DFT results

hydroxylated MgO(111), with 13.1 bridging OH per nm², surface Mg atom (bonded to 5 O, and to F of the adsorbate; 1.1 Å below the adsorbate-free surface's top heavy atom; one of 3 alike) beside reacted CF2 (split into CHFO (with OH from the slab, with no bond to the surface) and F (on Mg)), coverage 1.09 per nm² by r²SCAN ΔSCF on r²SCAN+rVV10 geometries (remark: its lab check passed, but had no case like this; other products may be lower) → core-level Mg 2p3/2 binding-energy shift (relative to the substrate's own line) 0.38 eV, initial-state part of the Mg 2p3/2 shift (relative to the substrate's own line) 0.16 eV, final-state (screening) part of the Mg 2p3/2 shift (relative to the substrate's own line) 0.22 eV